Compound; Case; Theory; Remark; Gibbs energy rise at 25 °C (between the two points that set ωB97M-V's barrier) [kJ/mol]
aqueous cleavage of the In-O bond of In(OH)2(H2O)-OGa(OH)2(H2O) (a cluster model of an oxide of In, Ga, Zn or Sn, such as IGZO or ITO) by H3PO4; 3 further explicit waters, etchant at 1 mol/L, a path on which the metal first binds the new group; B3LYP-D4/C-PCM; "this method missed its lab check; the metal has fewer neighbors than in many solids, so may react far more easily than its film; the metal may hold too few waters; ωB97M-V's barriers on metals are below measured ones; forms with a further bridge, which can be much lower, were left out"; 44.9
breaking of the In-N bond in a cluster model of InN, In(OH)F(H2O)-NHIn(OH)2(H2O), on reaction with HF2⁻ in the aqueous phase; 3 further explicit waters, etchant at 1 mol/L, a path on which the metal first binds the new group; B3LYP-D4/C-PCM; "this method missed its lab check; the metal has fewer neighbors than in many solids, so may react far more easily than its film; the metal may hold too few waters; ωB97M-V's barriers on metals are below measured ones; forms with a further bridge, which can be much lower, were left out"; 74.4
the aqueous cleavage of the Ga-O bond of Ga(OH)2(H2O)-OZn(OH)(H2O)2 (a cluster model of an oxide of In, Ga, Zn or Sn, such as IGZO or ITO) by OH⁻; 3 further explicit waters, etchant at 1 mol/L, hydrolysis; B3LYP-D4/C-PCM; "this method missed its lab check; the metal has fewer neighbors than in many solids, so may react far more easily than its film; the metal may hold too few waters; ωB97M-V's barriers on metals are below measured ones; forms with a further bridge, which can be much lower, were left out"; 44.0
aqueous cleavage of the Ge-Ge bond of Ge(GeH3)(OH)2-GeH3 (a cluster model of germanium) by two HF; 3 further explicit waters, etchant at 1 mol/L, its parts already together, associative path; B3LYP-D4/C-PCM; "this method missed its lab check; a lower path may exist; ωB97M-V's barriers for Ge and SiGe are far above those from measured etch rates"; 154.8
reaction in which H2O2 in water oxidizes the gallium–arsenic bond of the GaAs model cluster Ga(OH)2(H2O)-AsH2; 3 further explicit waters, etchant at 1 mol/L, multistep oxidation; B3LYP-D4/C-PCM; "this method missed its lab check; B3LYP-D4 and ωB97M-V disagree, so the saddle may be misplaced; the metal has fewer neighbors than in many solids, so may react far more easily than its film; the metal may hold too few waters; ωB97M-V's barriers on metals are below measured ones"; 86.2
aqueous cleavage of the Si-O bond of Si(C2H5)(OH)2-OSiH3 (a cluster model of a low-k film or a silane's monolayer) by F⁻; 3 further explicit waters, etchant at 1 mol/L, associative path; B3LYP-D4/C-PCM; this method missed its lab check; 83.5
breaking of the Si-N bond in a cluster model of SiCN, Si(OH)3-NHSi(CH3)3, on reaction with HF2⁻ in the aqueous phase; 3 further explicit waters, etchant at 1 mol/L, associative path; B3LYP-D4/C-PCM; "this method missed its lab check; ωB97M-V's Si-N barriers are far below those from measured etch rates"; 48.9
Ge–H bond-breaking reaction of Ge(SiH3)3–H, a cluster model for SiGe, with HF2⁻(aq); 3 further explicit waters, etchant at 1 mol/L, direct path with no adduct; B3LYP-D4/C-PCM; "this method missed its lab check; ωB97M-V's barriers for Ge and SiGe are far above those from measured etch rates"; 141.6
Si-O acid hydrolysis of SiF3-OSi(NH2)3 (SiON cluster model) by H3O⁺(aq); 3 further explicit waters, etchant at 1 mol/L, associative path; B3LYP-D4/C-PCM; this method missed its lab check; 39.4
breaking of the In-O bond in a cluster model of In2O3, InF2(H2O)-OIn(OH)2(H2O), on reaction with HCl in the aqueous phase; 3 further explicit waters, etchant at 1 mol/L, its parts already together, a path on which the metal first binds the new group; B3LYP-D4/C-PCM; "this method missed its lab check; the metal has fewer neighbors than in many solids, so may react far more easily than its film; the metal may hold too few waters; ωB97M-V's barriers on metals are below measured ones; forms with a further bridge, which can be much lower, were left out"; 45.5
the aqueous oxidation of the In-Sb bond of In(OH)2(H2O)-SbH2 (a cluster model of InSb) by H2O2; 3 further explicit waters, etchant at 1 mol/L, multistep oxidation; B3LYP-D4/C-PCM; "this method missed its lab check; the metal has fewer neighbors than in many solids, so may react far more easily than its film; the metal may hold too few waters; ωB97M-V's barriers on metals are below measured ones"; 96.4
breaking of the Si–N bond by an aqueous OH⁻ ion in a Si(OSiH3)2(OH)-NHSiH3 cluster representing silicon oxynitride; 3 further explicit waters, etchant at 1 mol/L, associative path; B3LYP-D4/C-PCM; "this method missed its lab check; ωB97M-V's Si-N barriers are far below those from measured etch rates"; 68.1
HF-promoted aqueous hydrolysis of the Si-Si bond of Si(SiH3)F2-SiH3 (Si cluster model); 3 further explicit waters, etchant at 1 mol/L, associative path; B3LYP-D4/C-PCM; this method missed its lab check; 113.9
the aqueous cleavage of the Si-Si bond of SiH2(OH)-SiH2CH3 (a cluster model of carbon-doped silicon) by F⁻; 3 further explicit waters, etchant at 1 mol/L, associative path; B3LYP-D4/C-PCM; this method missed its lab check; 106.7
Si–N bond-breaking reaction between OH⁻ and a cluster mimicking silicon nitride (Si(NHSiH3)2(OH)-NHSiH3) under aqueous conditions; 3 further explicit waters, etchant at 1 mol/L, associative path; B3LYP-D4/C-PCM; "this method missed its lab check; ωB97M-V's Si-N barriers are far below those from measured etch rates"; 81.6
Si–N bond-breaking reaction between HF2⁻ and a cluster mimicking silicon nitride (Si(OH)3-NH2) under aqueous conditions; 3 further explicit waters, etchant at 1 mol/L, associative path; B3LYP-D4/C-PCM; "this method missed its lab check; ωB97M-V's Si-N barriers are far below those from measured etch rates"; 28.2
Ge–H bond oxidation in Ge(GeH3)2F-H (germanium cluster model) by aqueous peracetic acid (PAA); 3 further explicit waters, etchant at 1 mol/L, multistep oxidation; B3LYP-D4/C-PCM; "this method missed its lab check; B3LYP-D4 and ωB97M-V disagree, so the saddle may be misplaced; ωB97M-V's barriers for Ge and SiGe are far above those from measured etch rates"; 85.5
breaking of the Si-O bond in a cluster model of SiO2, Si(OSiH3)(OH)2-OSiH3, on reaction with HF in the aqueous phase; 6 further explicit waters, etchant at 1 mol/L, associative path; B3LYP-D4/C-PCM; this method missed its lab check; 62.0
breaking of the In-N bond in a cluster model of InN, InCl2(H2O)-NH2, on reaction with HCl in the aqueous phase; 3 further explicit waters, etchant at 1 mol/L, its parts already together, a path on which the metal first binds the new group; B3LYP-D4/C-PCM; "this method missed its lab check; the metal has fewer neighbors than in many solids, so may react far more easily than its film; the metal may hold too few waters; ωB97M-V's barriers on metals are below measured ones"; 50.8
Si–O bond cleavage in SiF3-OSi(OH)3 (a cluster model of SiO2) by aqueous F⁻ in the presence of NH4⁺; 3 further explicit waters, etchant at 1 mol/L, its parts already together, associative path; B3LYP-D4/C-PCM; this method missed its lab check; 41.6
Si-O hydrolysis in Si(NHSiH3)2(OH)-OSiH3 (SiON cluster model, aqueous, H3PO4-assisted); 3 further explicit waters, etchant at 1 mol/L, associative path; B3LYP-D4/C-PCM; this method missed its lab check; 65.8
breaking of the In-N bond in a cluster model of InN, InCl2(H2O)-NH2, on reaction with OH⁻ in the aqueous phase; 3 further explicit waters, etchant at 1 mol/L, hydrolysis; B3LYP-D4/C-PCM; "this method missed its lab check; the metal has fewer neighbors than in many solids, so may react far more easily than its film; the metal may hold too few waters; ωB97M-V's barriers on metals are below measured ones"; 41.7
Si–N scission reaction between F⁻ and a water-solvated silicon nitride cluster (Si(OH)F2-NHSiH3); 3 further explicit waters, etchant at 1 mol/L, associative path; B3LYP-D4/C-PCM; "this method missed its lab check; ωB97M-V's Si-N barriers are far below those from measured etch rates"; 46.6
the aqueous oxidation of the Si-Si bond of SiH2(OH)-SiH2CH3 (a cluster model of carbon-doped silicon) by HO2⁻; 3 further explicit waters, etchant at 1 mol/L, multistep oxidation; B3LYP-D4/C-PCM; this method missed its lab check; 44.7
aqueous cleavage of the Si-Si bond of SiH3-SiH3 (a cluster model of silicon) by F⁻ with NH4⁺; 3 further explicit waters, etchant at 1 mol/L, its parts already together, associative path; B3LYP-D4/C-PCM; "this method missed its lab check; rough, as its top isn't a saddle"; 116.4
the aqueous cleavage of the Si-O bond of Si(OH)3-OH by HF; no further explicit waters, etchant at 1 mol/L, associative path; B3LYP-D4/C-PCM; this method missed its lab check; 101.0
the aqueous cleavage of the Si-N bond of Si(NHSiH3)2(OH)-NHSiH3 (a cluster model of silicon nitride) by water; 3 further explicit waters, in pure water, direct path with no adduct; B3LYP-D4/C-PCM; "this method missed its lab check; ωB97M-V's Si-N barriers are far below those from measured etch rates"; 102.9
the aqueous oxidation of the Si-Si bond of Si(SiH3)F2-SiH3 (a cluster model of silicon) by HO2⁻; 3 further explicit waters, etchant at 1 mol/L, multistep oxidation; B3LYP-D4/C-PCM; this method missed its lab check; 18.2
aqueous cleavage of the Sn-O bond of Sn(OH)3-OSn(OH)2CH3 (a cluster model of a tin-oxo resist) by acid hydrolysis with H3O⁺; 3 further explicit waters, etchant at 1 mol/L, hydrolysis; B3LYP-D4/C-PCM; "this method missed its lab check; the metal has fewer neighbors than in many solids, so may react far more easily than its film; the metal may hold too few waters; ωB97M-V's barriers on metals are below measured ones; forms with a further bridge, which can be much lower, were left out"; 49.4
cleavage by aqueous H3PO4 of the Si–N bond of Si(NH2)2-NH in cyclic Si(NH2)2NH(SiH2NH)2, a cluster model for silicon nitride; 3 further explicit waters, etchant at 1 mol/L, associative path; B3LYP-D4/C-PCM; "this method missed its lab check; ωB97M-V's Si-N barriers are far below those from measured etch rates"; 27.5
acid-hydrolytic rupture of the Si–N linkage of Si(NH2)2(OH)-NHSiH3 (a molecular model of silicon nitride) by H3O⁺ in aqueous media; no further explicit waters, etchant at 1 mol/L, associative path; B3LYP-D4/C-PCM; "this method missed its lab check; probably overstates the barrier, as another protonated group would leave first; with so few waters the separated reactants lie too high, so the etchant seems too reactive; ωB97M-V's Si-N barriers are far below those from measured etch rates"; 118.3
the aqueous cleavage of the Si-O bond of Si(CH3)2(OH)-OSi(OH)3 (a cluster model of a low-k organosilicate) by HF with H3O⁺; 3 further explicit waters, etchant at 1 mol/L, its parts already together, direct path with no adduct; B3LYP-D4/C-PCM; "this method missed its lab check; a lower path may exist"; 85.5